DFT results

[PW91] WZ GaAs: enthalpy of formation = -0.34 eV atom⁻¹ [observed: GaAs (F-43m): formation enthalpy = -17 kcal/mol, or -0.369 eV/atom (298 K)]
[LDA] γ-Y2Si2O7, (010) slab, 5.4-Å-thick slab: ionization potential (IP) = 6.43 eV